compound	space group	case	method	remark	⁴³Ca Fermi-contact hyperfine constant [MHz]	anisotropic ⁴³Ca hyperfine constant b (A∥ = a + 2b) [MHz]
aluminum nitride (AlN)	-	germanium-calcium pair (Ge_{Al}–Ca_{Al}), charge +1, spin 1/2, about C1 symmetry, nucleus: Ca with 5 N at 2.17 to 2.90 Å, part of the defect, 2.21 Å from the atom with the most spin	DD-PBE0 on HSE06 geometries	the isotropic part lacks core polarization	-19.1	-8.31
α-aluminum oxide	R-3c	zirconium-calcium pair (Zr_{Al}–Ca_{Al}), charge +2, spin 1, about C1 symmetry, nucleus: Ca with 6 O at 2.06 to 2.37 Å, part of the defect, 4.08 Å from the atom with the most spin	hybrid DFT (HSE06)	the isotropic part lacks core polarization	-12.8	-1.79
monoclinic hafnia	P2_1/c	sulfur-calcium pair (S_{O}–Ca_{Hf}), charge -1, spin 1/2, on the O site with 3 Hf at a mean 2.08 Å, about C1 symmetry, nucleus: Ca with 6 O at 2.19 to 2.40 Å and 1 S at 2.90 Å, part of the defect, 2.9 Å from the atom with the most spin	hybrid DFT (HSE06)	this charge is never the stable one; the isotropic part lacks core polarization	-2.18	-0.95